First-principles data

Calculations on an F atom (in C4F6; bonded to C; F-C 1.30 Å) of reacted hexafluorobutadiene (rearranged) on bare anatase TiO2(101) (coverage 0.86 per nm²) with HSE06 ΔSCF on r2SCAN+rVV10 geometries (remark: its lab check passed, but had no case like this; other products may be lower) yield a F 1s BE (vs. E_vac of the adsorbate-free surface, one-point calibration to experiment) of 694.45 eV.
Calculations on an F atom (in C4F5; bonded to C; F-C 1.36 Å) of reacted octafluorocyclobutane (split into C4F5 (on N and Si) and 3 × F (on Si)) on bare β-Si3N4(0001) (coverage 0.67 per nm²) with r2SCAN ΔSCF on r2SCAN+rVV10 geometries (remark: its lab check passed, but had no case like this; the surface is metastable, as it has a lower form; other products may be lower) yield a F 1s BE (vs. E_vac of the adsorbate-free surface, one-point calibration to experiment) of 692.28 eV.